{"compound": "(0001) surface of β-Si3N4 bearing 6.0 OH and 6.0 NH per square nanometer", "system": "band of the bend of NH bonded to two Si (mixed with the torsion of OH bonded to Si; the lower in wavenumber of 2 such; 2 modes per cell) at the reacting site before the step O-H* + HfCl4 → O-HfCl3* + HCl, in-plane cell area of 1.5 nm²", "method": "DFT (PBEsol)", "remark": "such values missed their lab check in r2SCAN+rVV10", "ω_harm (intensity-weighted mean) [cm-1]": 854}
{"compound": "4H-SiC(0001), with one OH on each top Si atom", "system": "gain peak (mostly the O-H stretch of weakly hydrogen-bonded OH bonded to Mo and Si; the lower in wavenumber of 2 such) in the infrared difference spectrum (after less before, reacting groups only, field normal to the surface, 20 cm-1 line width) of the step O-H* + MoO2Cl2 → O-MoO2Cl* + HCl, 1.0 nm² cell", "method": "r²SCAN+rVV10", "remark": "an idealized termination; the product may have lower forms", "vibrational frequency in the harmonic approximation [cm-1]": 3574}
{"compound": "α-cristobalite SiO2(101) with 4.9 single silanols per nm²", "system": "band of the bend of OH bonded to Si (mixed with the Si-O stretch of OH bonded to Si; motion of the slab's own bonds; the higher in wavenumber of 2 such; one mode per cell) at the reacting site before the step O-HfCl3* + glycol → O-HfCl2(OCH2CH2OH)* + HCl (earlier: HfCl4 binds at O-H and loses Cl as HCl), 1.6 nm² cell", "method": "rev-vdW-DF2", "remark": "such values missed their lab check in r2SCAN+rVV10", "vibrational frequency in the harmonic approximation [cm-1]": 958}
{"compound": "Si(111), with one OH on each top Si atom", "system": "band of the O-H stretch of OH bonded to Si (3 modes per cell) at the reacting site after the step O-H* + HfCl4 → O-HfCl3* + HCl, 1.2 nm² cell", "method": "rev-vdW-DF2", "remark": "an idealized termination; the product may have lower forms", "ω_harm (intensity-weighted mean) [cm-1]": 3638}
{"compound": "Ge(100)-(2×1):H,SH (one of each per dimer, SH at the same end of every dimer in a row)", "system": "band of the rock of CH3 bonded to N (the 2nd highest in wavenumber of 3 such; 3 modes per cell) at the reacting site after the step S-H* + Hf(NMe2)4 → S-Hf(NMe2)3* + HNMe2, in-plane cell area of 1.3 nm²", "method": "r²SCAN+rVV10", "remark": "the product may have lower forms", "ω_harm (intensity-weighted mean) [cm-1]": 1149, "ω_harm (D in place of H) [cm-1]": 924}
{"compound": "hydroxylated α-Al2O3(0001), with 15.3 bridging OH per nm²", "system": "band of the antisymmetric C-H stretch of CH3 bonded to Si (6 modes per cell) at the reacting site before the step O-SiMe3* + Al2Me6 → O-Al2Me5* + SiMe4 (earlier: SiMe3(NMe2) binds at O-H and loses NMe2 as HNMe2), 1.4 nm² cell", "method": "r²SCAN+rVV10", "remark": "such values missed their lab check in r2SCAN+rVV10", "ω_harm (intensity-weighted mean) [cm-1]": 3082, "anharmonic frequency (Morse estimate) [cm-1]": 2953, "ω_harm (D in place of H) [cm-1]": 2279}
{"compound": "GaN(10-10), clean surface", "system": "band of the antisymmetric deformation of CH3 bonded to Si (6 modes per cell) at the reacting site after the step SiMe3(NMe2) → SiMe3* + NMe2*, in-plane cell area of 1.0 nm²", "method": "rev-vdW-DF2", "remark": "the product may have lower forms", "ω_harm (intensity-weighted mean) [cm-1]": 1409}
{"compound": "a-InGaZnO4 terminated by OH at an areal density of 6.9 nm⁻²", "system": "band of the bend of OH bonded to Ga and In (the 2nd highest in wavenumber of 3 such; one mode per cell) at the reacting site before the step O-H* + AlMe3 → O-AlMe2* + CH4, in-plane cell area of 1.2 nm²", "method": "r²SCAN+rVV10", "remark": "such values missed their lab check in r2SCAN+rVV10; one small patch, and a learned potential made the glass", "vibrational frequency in the harmonic approximation [cm-1]": 948, "ω_harm (D in place of H) [cm-1]": 715}
{"compound": "hafnium oxide (HfO2)", "space_group": "Pca2_1", "system": "Hf-site Zr adjacent to interstitial O (Zr(Hf)–O(i)), charge 0, at a 3-fold site of O, C1 symmetry, local vibrational mode: the only one, mainly a stretch of O-O", "method": "HSE06 at r²SCAN's lattice", "remark": "its lab check passed, but had no case like this", "vibrational frequency in the harmonic approximation [cm-1]": 1054}
{"compound": "zinc-blende AlAs", "space_group": "F-43m", "system": "vacancy of As next to interstitial H, charge -1, Cs symmetry, local vibrational mode: the highest of 5, mainly a stretch of Al-H", "method": "HSE06 at r²SCAN's lattice", "remark": "rough, as the stretch pulls hard on its neighbours", "vibrational wavenumber in the harmonic approximation using a cell with 64 sites and a single k point [cm-1]": 1711}
{"compound": "pristine Ru(0001)", "system": "band of the symmetric C-H stretch of CH3 bonded to three Ru (one mode per cell) at the reacting site before the step Me* → CH2* + H* (earlier: Me is adsorbed alone), in-plane cell area of 1.0 nm²", "method": "rev-vdW-DF2", "remark": "such values missed their lab check in r2SCAN+rVV10", "vibrational frequency in the harmonic approximation [cm-1]": 2698}